Crystal & Symmetry & Theory & Remark & Electron effective mass m* [m0] \\
\hline
strontium hexafluoroplumbate(IV) & R-3 & GGA-PBEsol & - & 0.66 \\
Zn4BeSeTe4 & R3m & GGA-PBEsol & - & 0.13 \\
C2BrNO & P-1 & SG4 & - & 4.81 \\
Sr3PBr3 & Pm-3m & HSE & - & 0.41 \\
Sn3ZrS5Se3 & R3m & optB88-vdW & doubtful: the gap is so narrow that the bands may be inverted & 0.23 \\
MgLi2Sr2O2Se2 & I4/mmm & AK13 & - & 0.61 \\
Ga3AlS2Se4 & Cm & r2SCAN+D4 & doubtful & 0.27 \\
Al3GaInSb5 & Imm2 & r²SCAN & - & 0.09 \\
NbRbCs2Se3Te & Cm & GGA-PBEsol & - & 1.15 \\
RbLuIn2I6 & R3 & r²SCAN & doubtful & 1.88 \\
AlPbAgTe3 & Cm & PBEsol+U & doubtful & 0.26 \\
YHSe2 & P21/m & rVV10 & - & 1.01 \\